First-principles data

Pd2 Se3, neutral palladium vacancy defect in a sheet, 20-atom cell by HLE16 (remark: doubtful) → total spin moment m_s of the cell 1.999 Bohr magnetons
Al4 Ir1 Ni2 Rh1 (R3̄m, no. 166), (112̄0) facet, 8.3 Å film by HSE → mean density of states in a window of roughly ±0.2 eV centred on E_F 0.262 states/eV per atom
Ta4Mo3 (R-3m), (0001) surface, 13.1 Å film by WC (remark: doubtful: it includes the strain energy of another functional's geometry) → surface energy per unit area 3.04 J/m2
Au4 Rh1 Sc5 (P4/mmm, no. 123), (110) facet, 7.0 Å film by r2SCAN+SOC → mean density of states in a window of roughly ±0.2 eV centred on E_F 0.735 states/eV per atom
Cd1 S1 Te2 Zn2 (I4̄m2, no. 119), neutral cadmium on the zinc site, 30-atom cell, from the pure elements by r2SCAN+D3(BJ)-ATM (remark: doubtful: it includes the strain energy of another functional's geometry) → E_f 0.02 eV
Ag1 I1 Mg2 O6 (R3, no. 146) by HSE → calculated HOMO-LUMO energy gap ΔE_HL 2.416 eV
Hg6 S5 Te1 (C2, no. 5), substitutional arsenic impurity at the sulfur site (site 3 of 3), 1 in 15 by optB88-vdW → calculated maximum gap around the Fermi energy 0.739 eV, calculated HOMO-LUMO energy gap ΔE_HL 0.000 eV
Fe1 Mn1 Sn4 (I422, no. 97), (100) facet, 12.9 Å film by HSE (remark: doubtful) → electron work function 4.34 eV
C4 Cr1 Hf1 Ti2 (C2/m, no. 12), (010) facet, 7.7 Å film by LDA (remark: doubtful) → electron work function 4.01 eV
Ba2Ti13O22 (Cmce), F substituting for O (site 5 of 7), 1 in 44 by GGA-PBEsol → substitution energy 0.74 eV
AuHS (Aem2), neutral S-on-Au antisite, 48-atom cell by r2SCAN+D3(BJ) (remark: doubtful) → total spin moment m_s of the cell 0.223 Bohr magnetons, highest spin moment of any atom 0.077 Bohr magnetons
Cs4Rb4ZnHgBi4 (C2/m) by GGA-PBEsol → Hill shear modulus 3.80 GPa, VRH Young's modulus 10.17 GPa, highest zone-center phonon frequency of the computed cell 245.0 cm⁻¹, enthalpy of mixing ΔH_mix from the R3̄m end members Cs₂Rb₂HgBi₂ and Cs₂Rb₂ZnBi₂ 0.763 meV per atom, Voigt-Reuss-Hill Poisson ratio ν_VRH 0.338, isotropic aggregate V_P 1.859 km s⁻¹
In1 Sn1 (P6̄m2, no. 187), (112̄0) facet, 4.9 Å film by HSE (remark: doubtful) → mean density of states in a window of roughly ±0.2 eV centred on E_F 0.547 states/eV per atom
In5Ga2Te5Se2 (P1) by HSEsol → mean density of states in a window of roughly ±0.4 eV centred on E_F 0.362 states/eV per atom
Ag1 Bi1 P2 Se6 (R3̄, no. 148), 2D form, 2 layers by HSE06@PBE → ionisation energy 6.06 eV
Al12 Mo2 Ta1 Ti1 (I4/mmm, no. 139), neutral tantalum on the molybdenum site, 32-atom cell, from the pure elements by r²SCAN → E_f -0.22 eV
Co3 Ni4 (I4/mmm, no. 139), substitutional silver impurity at the nickel site (site 2 of 2), 25% Ag by r²SCAN → lattice parameter along the a axis 2.541 Å, unit-cell edge length c 25.18 Å, ⟨d⟩ from the doped site to its 12 NNs 2.689 Å, change in average atomic volume 9.532 %
Al2 As2 Sr1 (P6₃/mmc, no. 194), (112̄0) facet, 8.0 Å film by r²SCAN → electron affinity 3.14 eV
BiTeO3I (P21/c) by r2SCAN+rVV10 (remark: doubtful: it includes the strain energy of another functional's geometry) → heat of formation -1.19 eV/atom
CsCl-type RhIn (Pm-3m), Bi substituting for In, 1 in 16 by BLYP → mean density of states in a window of roughly ±0.4 eV centred on E_F 0.581 states/eV per atom
Si2 Ta1 Zr2 (P4/mbm, no. 127), (100) facet, 17.1 Å film by vdW-DF-C09 → mean density of states in a window of roughly ±0.2 eV centred on E_F 0.710 states/eV per atom
As1 Bi3 Se3 (P2₁/m, no. 11) by r2SCAN+D4 → calculated direct band gap 0.755 eV
Co1 Ni5 Zn6 (Cmmm, no. 65), (010) facet, 11.6 Å film by SOGGA (remark: doubtful: it includes the strain energy of another functional's geometry) → surface energy per unit area 1.98 J/m2
RbICl (P-1), (100) surface, 4.6 Å film by HSE → ionisation energy 6.16 eV
Co7 Cr1 (Fm3̄m, no. 225), neutral chromium vacancy defect, 32-atom cell, Cr-rich by PET-OMat-S (machine-learned potential) → E_f 1.37 eV
TiMoSiC3 (P3m1) by GGA-PBEsol → mean density of states in a window of roughly ±0.4 eV centred on E_F 0.241 states/eV per atom
Co2 Fe2 Ni2 Pd1 Pt1 (P2/m, no. 10) by PET-OMat-S (machine-learned potential) → enthalpy of mixing ΔH_mix from the P2/m end members CoFePdNi and CoFePtNi -0.792 meV per atom
Cu2 H1 P1 S4 (P1, no. 1) by GGA-PBEsol → heat of formation -0.27 eV/atom
Ge2 P2 Sr1 (R3̄m, no. 166), 2D form, 2 layers by rVV10 → ionisation energy 4.24 eV
Al1 Ca1 F6 In1 (P312, no. 149) by HSE → calculated maximum gap around the Fermi energy 5.246 eV, calculated HOMO-LUMO energy gap ΔE_HL 5.246 eV
Ag1 Cu2 Ru1 (P3m1, no. 156), (112̄0) facet, 4.0 Å film by GGA-PBEsol → electron work function 4.51 eV
Ta3Ni (Pm-3n), Sc substituting for Ta, 1 in 24 by r2SCAN+SOC → substitution energy 0.14 eV